Compound & Case & Method & Remark & Formation energy (against Ru(s), CH4(g) and H2(g)) [eV] \\
\hline
Ru(cyclo[CH2CHCHCHCHCH]) adsorbed on Ru(0001) precovered with 9.8 O per nm² & simulation cell of 1.02 nm² in the surface plane & optB88-vdW//rev-vdW-DF2 & the same calculation in rev-vdW-DF2 missed its lab check on clean surfaces & 6.03 \\